Compound  Case  Method  Remark  Result
polar orthorhombic (Pca21) Hf0.25Zr0.75O2 with uncompensated vacancies on 4.69% of the O sites  stress-free, one quasi-random Zr24Hf8O61 cell  DFT (LDA)  not checked against measurements  unit-cell parameter a 5.204 angstrom; b-axis lattice parameter 5.009 angstrom; cell parameter c 4.988 angstrom
ferroelectric Pca21-phase Hf0.5Zr0.5O2 with uncompensated V_O (1.56% of O sites)  (111) film, 0% epitaxial strain, one Hf16Zr16O63 SQS supercell  r²SCAN+rVV10  not checked against measurements  unit-cell parameter a 5.249 angstrom; b-axis lattice parameter 5.042 angstrom; cell parameter c 5.055 angstrom
layered hexagonal (held flat) AlN with Gd on 16.7% of the cation sites  clamped to the wurtzite phase's (0001) plane at -1% biaxial strain, one quasi-random Al40Gd8N48 cell  DFT (LDA)  not checked against measurements  unit-cell parameter a 3.176 angstrom; cell parameter c 4.752 angstrom
wz-GaN:Zn,Si with 8.33% Zn and 8.33% Si as percentages of all cation sites  stress-free, Ga40Zn4Si4N48 SQS supercell, one configuration  DFT-HSE06  not checked against measurements  unit-cell parameter a 3.171 angstrom; cell parameter c 5.161 angstrom
wurtzite AlN with Mg on 12.5% of the cation sites and Si on 12.5% of the cation sites  stress-free, one quasi-random Al36Mg6Si6N48 cell  DFT-HSE06  not checked against measurements  unit-cell parameter a 3.115 angstrom; cell parameter c 4.978 angstrom
rock salt Al0.83Sc0.17N with compensating vacancies on 4.17% of the cation sites and compensating vacancies on 4.17% of the N sites  stress-free, Al38Sc8N46 SQS supercell, one configuration  DFT-PBEsol  -  unit-cell parameter a 4.140 angstrom
polar orthorhombic (Pca21) Hf0.5Zr0.5O2 with Sc on 6.25% of the cation sites and F on 3.12% of the anion sites  stress-free, one quasi-random Hf15Zr15Sc2O62F2 cell  DFT-HSE06  not checked against measurements  unit-cell parameter a 5.254 angstrom; b-axis lattice parameter 5.044 angstrom; cell parameter c 5.078 angstrom
wurtzite AlN with Zn on 8.33% of the cation sites and Ti on 8.33% of the cation sites  (0001) film at +1% biaxial strain, one quasi-random Al40Zn4Ti4N48 cell  DFT-PBEsol  not checked against measurements  unit-cell parameter a 3.176 angstrom; cell parameter c 4.954 angstrom
B1-phase GaN with Lu occupying 8.33% of cation sites  stress-free, Ga44Lu4N48 SQS supercell, one configuration  DFT (LDA)  not checked against measurements  unit-cell parameter a 4.235 angstrom
Ce-doped o-ZrO2 (Pca2₁) at 12.5% cation substitution with clustered dopants  variable-cell relaxation to zero stress, Zr28Ce4O64 supercell  DFT-r2SCAN  -  unit-cell parameter a 5.321 angstrom; b-axis lattice parameter 5.125 angstrom; cell parameter c 5.155 angstrom
rutile TiO2 with 1 W for Ti and 2 N for O in 8 formula units  lowest arrangement found, stress-free, space group Cm, the ideal rutile cell's axes a ≤ b  DFT-PBEsol  not checked against measurements  cell parameter a 4.629 angstrom; unit cell parameter b 4.629 angstrom; unit-cell edge length c 2.957 angstrom; cell volume per formula unit 31.68 Å³; largest absolute difference between a cell angle and 90° 0.7 deg
rock-salt-structured MgO with Mg-site Be substitution (4 in 16 f.u.)  (001)-oriented film, +1% biaxial epitaxial strain, one SQS supercell, P1 symmetry, apc ≤ bpc  DFT (LDA)  not checked against measurements  cell parameter a 4.155 angstrom; unit cell parameter b 4.157 angstrom; unit-cell edge length c 4.116 angstrom; cell volume per formula unit 17.75 Å³; largest absolute difference between a cell angle and 90° 1.4 deg